Computed values

With r2SCAN, we obtain for palladium substituting for vanadium in scheelite-type yttrium vanadate (substituted fraction x = 1/8) a substitution energy of 10.83 eV.